DFT results

dissociative electron ionisation of an isolated GeFCl2 molecule into GeFCl⁺, atomic chlorine and 2 outgoing electrons by CCSD(T)//ωB97X-D3(BJ) (remark: not checked against measurements) → 0 K thermochemical threshold energy 12.51 eV
aqueous conversion of [FeF2(OH)(H2O)3] (distorted octahedral, sextet) to [FeF2(OH)(H2O)2] (trigonal bipyramidal, sextet), water gained or lost referenced to the liquid by PBE0-D3(BJ)/SMD//B3LYP-D4 with no outer waters (remark: not checked against measurements) → standard Gibbs energy change (ΔG°, 25 °C) -4.8 kJ/mol
formation of Ta(SiCl2I)I4 from TaI5 and SiCl2 via gas-phase insertion by PBE0-D3(BJ)//ωB97X-D3(BJ) (remark: the same calculation in ωB97M-V missed its lab check on transition metals' reaction enthalpies; the bond is only partly broken in the product) → ΔH_r(T = 298 K) -147.3 kJ/mol
HfN (space group Fm-3m), randomly distributed substitutional Ta on Hf sites, c = 2.9/100 per lattice site, or 6% relative to Hf sites only by PBEsol → minimum interatomic distance r_min for Ta-Ta pairs 3.05 Å, shortest Ta–Hf distance 3.09 Å, shortest Ta–N distance 2.21 Å, minimum interatomic distance r_min for Hf-Hf pairs 3.12 Å, shortest Hf–N distance 2.21 Å, minimum interatomic distance r_min for N-N pairs 3.12 Å
low-density a-InGaZnO4 (ρ = 4.75 g/cm³), O atom (bonded to 2 Ga and 1 Zn at 1.85 to 2.22 Å), defect-free, melt-quenched sample 5 by r2SCAN (remark: such values missed their lab check; a learned potential made the glass) → ¹⁷O quadrupole coupling constant (C_Q) 6.01 MHz, η (EFG) 0.14
CCC(C)CCHC(C)O(ads) → CCC(C)CCHCO(ads) + C(ads) on Ru(10-11) by rev-vdW-DF2 (remark: not checked against measurements) → reaction energy relative to isolated adsorbed species, without coadsorbate interactions -0.65 eV
a free-standing (112) film of 8 cation layers cut from tetragonal (P42/nmc) HfO2, indexed on a 3.6 × 3.6 × 5.2 Å cell, with 3 HF taken up on each face per 36 Å² cell by one-shot HSE06 on r²SCAN+rVV10 orbitals and geometries (remark: not checked against measurements; it may have no barrier to the lower form; sensitive to the arrangement of H; only metastable; the k-mesh can miss a band edge) → electron affinity (EA) based on the bulk conduction band edge, averaged over the top and bottom surfaces 2.29 eV
surface reaction AlClF2* → AlClF* + F* on the Al-terminated γ-TiAl(110) surface by RPBE//rev-vdW-DF2 → activation energy from the adsorbed reactant 0.64 eV, apparent activation energy relative to the gas-phase reactant -0.94 eV